Formula, Space group, System, Functional, Highest phonon energy [meV]
HfGe, Fm-3m, -, r2SCAN, 29
BaPt5, P6/mmm, -, r2SCAN, 26
Cu2O2Sr, "I41/amd, #141", electrons in the conduction band, PBEsol on HSE06 bands + SOC, 80
Te4Ti, "P4/mcc, #124", -, PBEsol + SOC, 36
Au2In3Mg3Rh, "P-62m, #189", -, PBEsol + SOC, 30
CuHfSn, "P63mc, #186", -, PBEsol + SOC, 28
L21 InNi2Sc, -, -, r2SCAN, 31
AlOSc3, "Cmcm, #63", -, r2SCAN, 51